Formula	Symmetry	System	Theory	Average volume per atom [Å³ per atom]
Nb6Hg2Zn	I4/mmm	-	DFT-PBEsol	17.8
Y4AuTa11O36	P-1	-	r2SCANh	12.2
Mg6TiO8	C2/m	-	DFT-HSE06	9.9
NiGe2O6	Pnnm	-	DFT-r2SCAN	9.1
In3Al3SiS8	C2	-	r2SCAN+rVV10	23.9
Nb6O13	C2/m	-	DFT-r2SCAN	13.7
Gd4Bi2O9	I4/m	-	DFT-r2SCAN	17.5
TbIr2P	P2_1/c	nonmagnetic calculation	DFT-r2SCAN	17.1